Calculated properties

At the WC level, AlB2-type titanium diboride (P6/mmm) (-1.5% isotropic strain within the (0001) plane) shows an electronic density of states near the Fermi level (within about 0.2 eV) of 0.125 states/eV per atom, an energy relative to the unstrained structure of 8.389 meV per atom and an average of the two in-plane principal stresses (tension taken as positive) of -11.00 GPa.